DFT-r2SCAN run on ZrMo7 (space group Im-3m), (111) facet finished: surface energy = 3.0 J/m2
Boltzmann transport with scattering in proportion to the density of states (r2SCAN's bands fitted to HSE06's, with spin-orbit coupling) run on Tl3AgTe2 (space group P21/c), temperature: 300, bands: hse06, doping: 19 finished: Seebeck coefficient with 10¹⁹ electrons per cm³ at 300 K, with scattering in proportion to the density of states = -44 μV/K, Seebeck coefficient with 10¹⁹ holes per cm³ at 300 K, with scattering in proportion to the density of states = 277 μV/K
DFT-r2SCAN run on Er6C3Te2 (space group P-3m1) finished: density = 9.01 g/cm³, energy above competing phases = 38 meV/atom, states at Fermi level = 0.35 per eV per atom
phonons at Γ and the response to a field (r2SCAN) run on ordered MgSe0.5S0.5 (space group P-4m2) finished: static permittivity, as AMSET was given it = 6.5, polar phonon's effective energy = 48 meV
r2SCAN+U run on BiCoO(AsO4) (space group P-1) finished: shear modulus = 32 GPa, Young's modulus = 83 GPa
G₀W₀@r2SCAN run on TaVO5 (space group Pnma) finished: complexity factor of the electrons by G0W0 = 1, electron mass by G0W0, in the lightest direction = 0.67 mₑ, electron mass by G0W0, in the heaviest direction = 0.95 mₑ, assured complexity factor of the electrons by G0W0 = 1, assured density-of-states mass of the electrons by G0W0 = 0.81 mₑ
r2SCAN, with independent particles run on Ba2NiOsO6 (space group P-3m1) finished: film's extinction coefficient k at 193 nm = 0.82, film's refractive index n at 193 nm = 2.20, thickness for an optical density of 3 at 193 nm = 127 nm
r2SCAN+rVV10 run on Te2SeO7 (space group Pmn2_1), (120) facet finished: surface energy = 0.4 J/m2
vdW-DF-cx run on La2MgSb4 (space group P-4m2) finished: density = 6.26 g/cm³, energy above competing phases = 36 meV/atom, states at Fermi level = 0.32 per eV per atom
DFT-r2SCAN run on ScCu4Si2 (space group P42/mnm) finished: shear modulus = 62 GPa, Young's modulus = 162 GPa
r2SCAN+rVV10 run on ErSiO (space group R-3m) finished: formation energy = -2.5 eV/atom
DFT-PBEsol run on Sc7Ir2Te2 (space group Imm2) finished: net magnetic moment = 0.0 μB/atom
r2SCAN+rVV10 run on Cd2TeS (space group R3m) finished: lattice thermal conductivity in its best direction at 300 K by the Boltzmann equation in r2SCAN = 3.71 W/(m K)
r2SCAN+rVV10 run on Mg2In2TeS4 (space group P-3m1) (remark: without scattering by electrons; metallic, and in good metals electrons carry most of the heat; the lattice part leaves out scattering by electrons, so may be too high) finished: lattice thermal conductivity along a at 300 K by the Boltzmann equation in r2SCAN = 7.29 W/(m K), lattice thermal conductivity along b at 300 K by the Boltzmann equation in r2SCAN = 7.29 W/(m K), lattice thermal conductivity along c at 300 K by the Boltzmann equation in r2SCAN = 1.45 W/(m K), mean lattice thermal conductivity with one isotope of each element at 300 K by the Boltzmann equation in r2SCAN = 5.39 W/(m K), lattice thermal conductivity in its best direction at 300 K by the Boltzmann equation in r2SCAN = 7.29 W/(m K)
DFT-r2SCAN run on Gd2OsAg (space group P4/mmm) finished: volume = 22 Å³/atom
DFT-r2SCAN run on Ca2Pt2In (space group C2/c), (010) facet finished: surface energy = 1.0 J/m2
vdW-DF3-opt2 run on Ir3Pt (space group R-3m) finished: formation energy = 0.0 eV/atom
DFT-r2SCAN run on ZrCoSn (space group P-62m) finished: shear modulus = 78 GPa, Young's modulus = 197 GPa
DFT-r2SCAN run on Sc3Se4 (space group Cmmm), (111) facet finished: surface energy = 0.6 J/m2
r2SCAN with independent particles and HSE06's gap, where absorption reaches 1 per μm run on garnet-type Sr3Y2Ge3O12 finished: photon energy at which absorption reaches 1 per μm = 5.26 eV
r2SCAN+rVV10 run on Mg2Ni2Sn (space group P-3m1) finished: bulk modulus = 90 GPa
r2SCAN+rVV10 run on LaSeS (space group P2_1/c), (112) facet finished: work function = 4.0 eV
r2SCAN+rVV10 run on Li2CuSb (space group F-43m) finished: net magnetic moment = 0.0 μB/atom
Boltzmann equation in r2SCAN+rVV10 run on ordered Mg0.2Hg0.8Te (space group I-4m2) finished: mean width of the phonons, as a share of their frequency, at 300 K by the Boltzmann equation in r2SCAN = 9.90 %